DFT results

Na1 Nb1 Se2 [P-6m2]; MACE-MPA-0 (machine-learned potential); isotropic shear modulus μ (Hill approximation): 42.01 GPa; Hill-averaged Young's modulus: 105.5 GPa; C11: 155.4 GPa; C12: 59.68 GPa; C13: 31.28 GPa; C33: 108.7 GPa